DFT results

formula & case & functional & lowest principal elastic dipole moment at charge 0 (positive sign: defect expands the lattice) [eV] & P$_{2}$ (q = 0), elastic dipole tensor eigenvalue with P$_{1}$ ≤ P$_{2}$ ≤ P$_{3}$ (positive for expansion) [eV] & maximum eigenvalue of the elastic dipole tensor P$_{ij}$ for q = 0 (positive = expansive) [eV] \\
\hline
diamond (carbon) & pair made of substitutional B and substitutional B, lowest formation energy configuration for each q & r²SCAN & 6.7 & 14.5 & 14.5 \\